formula	space group	theory	result
tetragonal BO₂Tl	P4₁, tetragonal	r²SCAN	heat of formation -2.0 eV atom⁻¹
Ca5Rh14B10	Fmmm	r²SCAN	V/N 13 Å³/atom
tetragonal C₄CaCr₄	I4/m, tetragonal	r²SCAN	density ρ 5.06 g/cm³; formation energy with respect to competing phases 11 meV/atom; cohesive energy 5.24 eV atom⁻¹; DOS at the Fermi level 0.36 per eV per atom
Sn3Si	P-4m2	r²SCAN+rVV10	V/N 31 Å³/atom